Calculated properties

At the DD-RSH-CAM with spin-orbit coupling level, tetragonal LiGaSnSe4 [I-4] shows a theoretical excess of the least direct gap over the band gap by DD-RSH-CAM of 0.00 eV.
At the DD-RSH-CAM with spin-orbit coupling level, cubic Rb2SeCl6 [Fm-3m] shows a theoretical excess of the least direct gap over the band gap by DD-RSH-CAM of 0.29 eV.
At the DD-RSH-CAM with spin-orbit coupling level, orthorhombic PbICl [Pnma] shows a theoretical excess of the least direct gap over the band gap by DD-RSH-CAM of 0.04 eV.
According to DD-RSH-CAM with spin-orbit coupling, cubic ordered Rb0.25K0.75Cl [Im-3m] has a theoretical excess of the least direct gap over the band gap by DD-RSH-CAM of 0.00 eV.
At the DD-RSH-CAM with spin-orbit coupling level, cubic BeIn2S4 [Fd-3m] shows a theoretical excess of the least direct gap over the band gap by DD-RSH-CAM of 0.02 eV.
According to DD-RSH-CAM with spin-orbit coupling, monoclinic Na5GaGe2 [P2_1/m] has a theoretical excess of the least direct gap over the band gap by DD-RSH-CAM of 0.60 eV.
According to DD-RSH-CAM with spin-orbit coupling, tetragonal RbKIF2 [I4/mmm] has a theoretical excess of the least direct gap over the band gap by DD-RSH-CAM of 0.00 eV.
At the DD-RSH-CAM with spin-orbit coupling level, rhombohedral NaTlCl2 [R-3m] shows a theoretical excess of the least direct gap over the band gap by DD-RSH-CAM of 0.81 eV.
At the DD-RSH-CAM with spin-orbit coupling level, orthorhombic CsLuSiS4 [P2_12_12_1] shows a theoretical excess of the least direct gap over the band gap by DD-RSH-CAM of 0.04 eV.
At the DD-RSH-CAM with spin-orbit coupling level, RbBePO4 [Pna21] shows a theoretical excess of the least direct gap over the band gap by DD-RSH-CAM of 0.00 eV.
According to DD-RSH-CAM with spin-orbit coupling, tetragonal Ra2BaI6 [I4/mmm] has a theoretical excess of the least direct gap over the band gap by DD-RSH-CAM of 0.00 eV.
At the DD-RSH-CAM with spin-orbit coupling level, K2AgBi [Cmcm] shows a theoretical excess of the least direct gap over the band gap by DD-RSH-CAM of 0.11 eV.
At the DD-RSH-CAM level, tetragonal CaSiN2 [I-42d] shows a theoretical excess of the least direct gap over the band gap by DD-RSH-CAM of 0.20 eV.
At the DD-RSH-CAM level, hexagonal K2NaP [P6_3/mmc] shows a theoretical excess of the least direct gap over the band gap by DD-RSH-CAM of 0.00 eV.
According to DD-RSH-CAM with spin-orbit coupling, rhombohedral NaInSe2 [R-3m] has a theoretical excess of the least direct gap over the band gap by DD-RSH-CAM of 0.19 eV.
According to DD-RSH-CAM with spin-orbit coupling, monoclinic Ca2(CN2)Te [C2/m] has a theoretical excess of the least direct gap over the band gap by DD-RSH-CAM of 0.08 eV.